Computed values

At the HSE06 hybrid DFT level, V7Ta [I4/mmm] (shear strain of +3% between the [001] and [100] directions) (remark: doubtful: the k-mesh, or the interpolation on it, may be too coarse) shows a strain energy of -1.924 meV per atom and a shear stress τ of -1.011 GPa.

At the r2SCAN meta-GGA level, Ga [R-3m] (biaxially strained by -2.25% in the (0001) plane) (remark: doubtful) shows a strain energy of 9.568 meV per atom.

At the MACE-MPA-0 (machine-learned potential) level, AlCu2Rh2Ti3 [Pmm2] (biaxially strained by +1.6% in the (001) plane) shows a strain energy of 2.906 meV per atom and a half-trace of the in-plane stress tensor (compression negative) of 1.954 GPa.

According to MEAM (force field), Pt3Co [Pm-3m] (uniaxial strain ∥ [001]: -0.5%) has a strain energy of 0.159 meV per atom and a σ (uniaxial, tension positive) of -0.707 GPa.

According to r2SCAN meta-GGA, Sc4N2Te3 [Pnma] (+3% axial strain along [100] at fixed cross-section) has a strain energy of 6.725 meV per atom and a σ (uniaxial, tension positive) of 3.035 GPa.

According to r2SCAN meta-GGA, Bi4Ag2Mg2Sr3 [P-3m1] (biaxially strained by +2.4% in the (0001) plane) has a strain energy of 11.03 meV per atom and a half-trace of the in-plane stress tensor (compression negative) of 2.294 GPa.

According to r2SCAN meta-GGA, In5GaSb5As [P3m1] (+0.75% biaxial strain in the (0001) plane) has a strain energy of 1.095 meV per atom and a half-trace of the in-plane stress tensor (compression negative) of 0.729 GPa.

At the PET-OMAD-S (machine-learned potential) level, AgKC2N2 [R-3m] (-3% axial strain along [1-100] at fixed cross-section) shows a strain energy of 1.007 meV per atom and a σ (uniaxial, tension positive) of -0.403 GPa.

According to PET-OMat-S (machine-learned potential), In3Pu [P4/mmm] (biaxially strained by +0.8% in the (001) plane) (remark: not the ground state) has a strain energy of 0.752 meV per atom and a half-trace of the in-plane stress tensor (compression negative) of 0.594 GPa.

According to SevenNet-0 (machine-learned potential), Al2SSe2 [I41md] (uniaxial strain ∥ [110]: -1.2%) has a strain energy of 0.143 meV per atom and a σ (uniaxial, tension positive) of -0.135 GPa.

According to MACE-MPA-0 (machine-learned potential), ordered In2.5Ga0.5AlNP3 [Cm] (uniaxial strain ∥ [001]: +2%) has a strain energy of 2.632 meV per atom and a σ (uniaxial, tension positive) of 1.970 GPa.

At the r2SCAN meta-GGA level, CuSr2O2I [R-3m] ((0001)-plane biaxial strain: -2.4%, cell clamped out of plane) shows a strain energy of 11.92 meV per atom and a half-trace of the in-plane stress tensor (compression negative) of -3.299 GPa.

At the PET-MAD-S 1.6 (machine-learned potential) level, antiperovskite SnBa3O [Pm-3m] (biaxially strained by +1.5% in the (001) plane) shows a strain energy of 3.613 meV per atom and a half-trace of the in-plane stress tensor (compression negative) of 1.164 GPa.

At the r²SCAN+D3(BJ) level, HfTe5 [Cmcm] (+3% axial strain along [001] at fixed cross-section) (remark: doubtful) shows a strain energy of 5.990 meV per atom.

According to rVV10, CH7N7O4 [Pc] (-3% biaxial strain in the (001) plane) has a strain energy of 0.878 meV per atom and a half-trace of the in-plane stress tensor (compression negative) of -0.545 GPa.

At the PET-OMat-S (machine-learned potential) level, Ni6Ti7 [R-3m] (biaxially strained by +0.75% in the (0001) plane) shows a strain energy of 1.376 meV per atom and a half-trace of the in-plane stress tensor (compression negative) of 2.095 GPa.

According to r2SCAN meta-GGA, Ge2Te5 [C2/m] (shear strain of +1.8% between the [100] and [010] directions) has a strain energy of 0.452 meV per atom and a shear stress τ of 0.240 GPa.

At the r2SCAN meta-GGA level, In3PAsSb [Pm] (biaxially strained by -1% in the (001) plane) shows a strain energy of 2.209 meV per atom and a half-trace of the in-plane stress tensor (compression negative) of -1.190 GPa.

At the HSE06 hybrid DFT level, Ir7RhNi2 [P3m1] (+1.5% uniaxial strain along [0001]) shows a strain energy of 3.654 meV per atom and a σ (uniaxial, tension positive) of 6.162 GPa.

According to DFT (PBEsol), AlIn5As4Sb2 [Pmm2] (shear strain of +5.4% between the [010] and [100] directions) has a strain energy of 4.394 meV per atom and a shear stress τ of 0.908 GPa.

According to PET-OMAD-S (machine-learned potential), β-Nb2C (-3% axial strain along [11-20] at fixed cross-section) has a strain energy of 13.84 meV per atom and a σ (uniaxial, tension positive) of -10.90 GPa.

According to r2SCAN meta-GGA, ordered Hf0.25Ti0.75O2 [Cm] (biaxially strained by +1% in the (100) plane) has a strain energy of 2.059 meV per atom and a half-trace of the in-plane stress tensor (compression negative) of 2.878 GPa.

According to MACE-MPA-0 (machine-learned potential), Ni2PdPt2Co3 [Pmmm] (uniaxial strain ∥ [001]: -1.2%) has a strain energy of 1.087 meV per atom and a σ (uniaxial, tension positive) of -2.217 GPa.

According to SevenNet-l3i5 (machine-learned potential), α-UH2O4 (biaxially strained by +2% in the (100) plane) has a strain energy of 2.138 meV per atom and a half-trace of the in-plane stress tensor (compression negative) of 1.418 GPa.